Simulation summary

compound & space group & theory & result \\
\hline
Sc-Zr-Fe compound Sc$_{2}$ZrFe & No. 44 & r2SCAN meta-GGA & ω$_{p}$ 3.23 eV; root-mean-square Fermi velocity 2.89 ×10⁵ m/s; interconnect figure of merit ρλ 14.3 ×10⁻¹⁶ Ω m²; lowest plasma frequency ω$_{p}$ 2.05 eV; ω$_{p}$,max 3.78 eV; best-axis ρλ 10.0 ×10⁻¹⁶ Ω m² \\
CuMn2V3(PO4)6 & P1 & r2SCAN+U shifted to the HSE06 gap & long-wavelength refractive index 1.88; ε$_{∞}$ 3.53; refractive index n (λ = 589 nm) 1.98; zero-frequency electronic birefringence Δn(0) 0.052; Δn at 589 nm 0.100; absorption threshold for vertical transitions at α = 1 μm⁻¹ 2.39 eV \\
HgUBr$_{6}$ (mercury uranium bromide) & No. 2 & HSE06 hybrid DFT & highest U on-site moment magnitude within atom-centered spheres 1.94 μB \\
Hf-Zr-Mo compound HfZrMo & No. 107 & r2SCAN meta-GGA & site-resolved magnetic moment (Hf) 0.18 μB; site-resolved magnetic moment (Zr) 0.21 μB; site-resolved magnetic moment (Mo) -0.07 μB \\